Computed values

Within r2SCAN+rVV10, hydroxylated monoclinic HfO2(-111) (2.3 terminal + 2.3 bridging OH nm⁻²) after adsorbing 1.5 HCl nm⁻² (1.31 nm² supercell) is found to have an average Bader charge, before surface modification, on surface O atoms that receive 1 added H of -1.25 e and a mean Bader charge of surface O bonded to 1 added H, after modification of -1.24 e.